DFT results

Be on Ni's site in amorphous Ni55W45 (mean over sites) was studied in RPBE on r2SCAN geometries (remark: the same calculation in r2SCAN missed its lab check; a learned potential made the glass; only 2 sites gave a value; sites were chosen for an easy hop of the host's atom), where its activation energy of the vacancy hop relative to Ni's own (barrier difference less binding) equals 0.04 eV.

Within r2SCAN, Nb on Ni's site in amorphous Ni55W45 (mean over sites) (remark: this method missed its lab check; a learned potential made the glass; only 1 site gave a value; sites were chosen for an easy hop of the host's atom) is found to have an activation energy of the vacancy hop relative to Ni's own (barrier difference less binding) of -0.94 eV.

Within RPBE on r2SCAN geometries, Pd-for-Ni substitution in amorphous Ni55W45 (arithmetic mean over sites) (remark: the same calculation in r2SCAN missed its lab check; a learned potential made the glass; some hops end in hardly any well; only 2 sites gave a value; sites were chosen for an easy hop of the host's atom) is found to have an activation energy of the vacancy hop relative to Ni's own (barrier difference less binding) of -0.09 eV.

Au-for-Ni substitution in amorphous Ni60Nb40 (arithmetic mean over sites) was studied in RPBE on r2SCAN geometries (remark: the same calculation in r2SCAN missed its lab check; a learned potential made the glass; only 2 sites gave a value; sites were chosen for an easy hop of the host's atom), where its activation energy of the vacancy hop relative to Ni's own (barrier difference less binding) equals -0.39 eV.

B-for-Ni substitution in amorphous Ni50Ta50 (arithmetic mean over sites) was studied in r2SCAN (remark: this method missed its lab check; a learned potential made the glass; only 2 sites gave a value; sites were chosen for an easy hop of the host's atom), where its activation energy of the vacancy hop relative to Ni's own (barrier difference less binding) equals -0.54 eV.